{"compound": "rhombohedral CrZr₂Ge₂C", "space_group": "R-3m", "method": "r2SCAN", "magnetic moment [μ_B/atom]": 0.00}